ZnAu (P-6m2, hexagonal), in the AuAl lattice | HSE12s | D(E) averaged from about 0.2 eV below to about 0.2 eV above E_F: 0.339 states/eV per atom
VNb2HfN4 (P3m1, trigonal) | r²SCAN+SOC | D(E) averaged from about 0.2 eV below to about 0.2 eV above E_F: 0.233 states/eV per atom
Cu2MoTi (Imm2, orthorhombic) | vdW-DF-cx | D(E) averaged from about 0.2 eV below to about 0.2 eV above E_F: 1.182 states/eV per atom | average v_F: 1.840 10⁵ m/s
YLa2O3 (P-3m1, trigonal) | HSEsol+SOC | D(E) averaged from about 0.2 eV below to about 0.2 eV above E_F: 0.410 states/eV per atom
YZr2Au (P4mm), on the lattice of YZr2Ni | LDA | D(E) averaged from about 0.2 eV below to about 0.2 eV above E_F: 0.827 states/eV per atom | average v_F: 3.387 10⁵ m/s
PtMoTiHf (P4mm, tetragonal) | HSE06 | D(E) averaged from about 0.2 eV below to about 0.2 eV above E_F: 0.487 states/eV per atom | average v_F: 4.992 10⁵ m/s
SbP3 (R32, rhombohedral), in the AsP3 lattice | r²SCAN | D(E) averaged from about 0.2 eV below to about 0.2 eV above E_F: 0.383 states/eV per atom | average v_F: 4.474 10⁵ m/s
HfLa2N (Immm, orthorhombic) | HSE06 | D(E) averaged from about 0.2 eV below to about 0.2 eV above E_F: 0.491 states/eV per atom | average v_F: 4.454 10⁵ m/s | Hill-averaged shear modulus G_H: 33.44 GPa | Hill Young's modulus E_H: 84.41 GPa | ν (Hill average): 0.262 | longitudinal wave velocity of the polycrystalline aggregate: 3.731 km s⁻¹
MoHf2Ta2P5 (P-6m2, hexagonal) | r²SCAN | D(E) averaged from about 0.2 eV below to about 0.2 eV above E_F: 0.577 states/eV per atom
AlAu2Cd (Cm, monoclinic) | PBEsol | D(E) averaged from about 0.2 eV below to about 0.2 eV above E_F: 0.245 states/eV per atom | average v_F: 10.51 10⁵ m/s | Hill-averaged shear modulus G_H: 21.17 GPa | Hill Young's modulus E_H: 59.78 GPa | direction-averaged ω_p: 7.002 eV | product of resistivity and electron mean free path, averaged over directions: 12.21 10⁻¹⁶ Ω m²
AuMgSr2 (Amm2, orthorhombic) | HSE06 | D(E) averaged from about 0.2 eV below to about 0.2 eV above E_F: 0.614 states/eV per atom | average v_F: 4.678 10⁵ m/s
Al2Ga2AsN3 (P3m1, trigonal) | r²SCAN | D(E) averaged from about 0.2 eV below to about 0.2 eV above E_F: 0.144 states/eV per atom